Within HLE17, ordered Mg$_{0.8}$Zn$_{0.2}$S$_{0.8}$Te$_{0.1}$Se$_{0.1}$ in #8 is found to have an orientationally averaged effective hole mass (harmonic average) of 0.480 m_0.
Within HSE, GaSc$_{5}$Te$_{4}$ in #87 is found to have a theoretical E$_{g}$ of 0.00 eV.
Within r²SCAN, a (001) slab of Pd$_{2}$Ca$_{5}$ in #15 (film thickness 3.8 Å) is found to have a γ$_{surf}$ of 0.67 J/m^2.
Sn2GeSi4C3 in Cm was studied in HSE, where its theoretical E$_{g}$ equals 0.00 eV.